Computed values

With r²SCAN+rVV10, we obtain for YbGa2Se4 (Cccm) a V/N of 24.4 Å3/atom.

With r²SCAN+rVV10, we obtain for Ba2Y3Se6 (C2/m) a stiffness matrix element C44 of 36.0 GPa, a stiffness matrix element C55 of 36.2 GPa, a stiffness matrix element C66 of 29.8 GPa, a stiffness matrix element C15 of -15.2 GPa, a stiffness matrix element C25 of 14.5 GPa and a stiffness matrix element C35 of -0.2 GPa.

Calculations on La2S3 (Pnma) with HSE06 yield a calculated energy band gap of 1.73 eV. As measured, La2S3 (phase not stated) has a band gap of 2.8 eV.

With r2SCAN, we obtain for Y2ScGe2 (P4/mbm) a net spin moment of 0.11 μB/atom.

With r²SCAN+rVV10, we obtain for Pb4SnPoS4 (R3m) a V/N of 27.6 Å3/atom.

Calculations on CrRhPdPt (P4mm) with r2SCAN yield a bulk modulus B0 of 212 GPa.

With r2SCAN, we obtain for ScCoNiZn (F-43m) an occupation n_3d per Sc atom of 2.2, an occupied Sc 3d band center relative to the Fermi level of -2.06 eV, an occupation n_3d per Co atom of 8.0, an occupied Co 3d band center relative to the Fermi level of -1.57 eV, an occupation n_3d per Ni atom of 8.9 and an occupied Ni 3d band center relative to the Fermi level of -1.87 eV.

Calculations on C9H7N3O (C2/c) with r²SCAN+rVV10 yield an energy above the hull (EAH) of 250 meV atom⁻¹, a cohesive energy per atom of 5.20 eV/atom and a density ρ of 1.52 g/cm³.